Computed values

DFT-PBE gives the (100) facet of Mn₂FeGe (space group No. 40) (slab thickness = 8.3 Å) a WF of 4.6 eV.
DFT-PBEsol gives the (100) facet of MgAg₃ (space group No. 139) (slab thickness = 8.1 Å) a WF of 4.1 eV.
DFT-PBEsol gives the (001) facet of WGe₂ (space group No. 139) (slab thickness = 12.3 Å) a WF of 4.5 eV.
vdW-DF2 gives the (001) facet of LaNiBN (space group No. 129) (slab thickness = 14.7 Å) a WF of 2.0 eV.
DFT-PBE predicts that a slab model of the (001) surface of NiO (thickness t ≈ 8 Å) (remark: not the ground state) has a WF of 4.4 eV.
DFT-PBEsol predicts that the (112̄0) facet of WSiC₂ (space group No. 160) (slab thickness = 9.3 Å) has a WF of 4.8 eV.
DFT-r2SCAN gives the (110) facet of B2 RuAl (slab thickness = 4.2 Å) a WF of 4.7 eV.
DFT-r2SCAN gives the (11-20) surface of FeCo2 (space group P-6m2) (4.9 Å film) a WF of 4.4 eV.
DFT-PBE gives a slab model of the (010) surface of TiGe₂ (thickness t ≈ 11 Å) a WF of 4.5 eV.
DFT-r2SCAN gives the (010) facet of Pt₂GeSi (space group No. 26) (slab thickness = 17.9 Å) a WF of 4.7 eV.
DFT-PBEsol predicts that a slab model of the (110) surface of MnCo₂Si (thickness t ≈ 8 Å) has a WF of 4.9 eV.
DFT-PBEsol gives the (100) facet of HgIn₂ (space group No. 139) (slab thickness = 6.8 Å) a WF of 4.2 eV.
DFT-PBEsol predicts that a (110) film of NiAl (about 8 Å thick, with Si for the outermost Al) has a WF of 5.1 eV.
DFT (LDA) predicts that the (110) facet of Ti₂Ag (space group No. 139) (slab thickness = 16.1 Å) has a WF of 4.1 eV.
r2SCAN+rVV10 predicts that the (001) facet of Ti₃Sn (space group No. 63) (slab thickness = 7.0 Å) has a WF of 4.3 eV.
DFT-PBEsol predicts that the (111) facet of HfIr₃ (space group No. 221) (slab thickness = 4.5 Å) has a WF of 4.6 eV.